DFT results

Crystal, Symmetry, System, Method, Result
cobalt germanide (Co3Ge2), "R-3m, rhombohedral", "(0001) slab, 2 Ge termination above 3 Co", DFT-r2SCAN, work function 5.06 eV
Ce-Ga compound CeGa2, "P6/mmm, hexagonal", "(10-10) slab, half a plane of Ce termination above Ga", DFT-r2SCAN, outer atoms move out from slab middle (Ce) -0.09 Å